Computed values

orthorhombic VTaSr4N2O6 [#38] | PBEsol (remark: doubtful) | hole effective mass mh* harmonically averaged over directions 1.019 mₑ
monoclinic AlGa2B2As5 [#8], ordering with Cm symmetry, 50% of pairs unlike | revPBE0 | calculated band gap 1.97 eV
tetragonal TiCa2O4 [#91], uniaxially strained by +1% along [001] | r2SCAN | volume per atom 13.6 Å³ per atom
trigonal Al2Mg2Se5 [#164], at 3 gigapascals | SCAN+rVV10 | calculated band gap 1.95 eV
tetragonal Pb4SnS3Se2 [#139] | MGGAC | electron band mass 0.17 mₑ
monoclinic Au4V [#12] | LDA | calculated band gap 0.00 eV
monoclinic Sn3Pb4S6Se [#8], uniaxially strained by +1% along [010] | HSE06 | calculated direct band gap 0.461 eV | elastic strain energy 0.459 meV atom⁻¹ | uniaxial stress σ (positive in tension) 0.590 GPa
Mn5Ni [P-62m] | OFR2 | volume per atom 10.3 Å³ per atom
WIr7 [Fm-3m] | r2SCAN | volume per atom 14.4 Å³ per atom
orthorhombic Rh3ScZr2 [#71] | PET-OMat-S (machine-learned potential) | volume per atom 17.9 Å³ per atom
cubic WCr6Si [#200] | PBEsol | density of states within about 0.2 eV of the Fermi energy 0.979 states/eV per atom | G_VRH 109.0 GPa | Young's modulus (Voigt–Reuss–Hill average) 287.6 GPa | elastic constant C11 461.3 GPa | elastic constant C12 167.3 GPa | elastic constant C44 89.10 GPa
rhombohedral ZnCu2LiSc4 [#166] | PBEsol | enthalpy of formation -0.18 eV per atom